First-principles data

wurtzite aluminum nitride (space group P63mc), nearest-neighbor v(N)–Si(Al) pair, charge -1, spin 1/2, about Cs symmetry, nucleus: Al with 4 N at 1.89 to 1.91 Å, 3.33 Å from the atom with the most spin, mean of 2 alike / r2SCAN on HSE06 geometries / aluminum-27 nuclear quadrupole coupling eQV_zz/h -2.33 MHz / spin-up minus spin-down electron count in the atom's Voronoi cell 0.006 electrons